Simulation summary

| crystal | symmetry | system | theory | four-phonon percentage of the total scattering rate of heat-carrying phonons | percentage of lattice thermal conductivity from wave-like tunnelling |
|---|---|---|---|---|---|
| beta-VO(SO4) | Pnma | at 300 K | r2SCAN+U | 11 | 10 |
| NdCu3Fe4O12 | Im-3 | at 600 K | r2SCAN+U | 7 | 14 |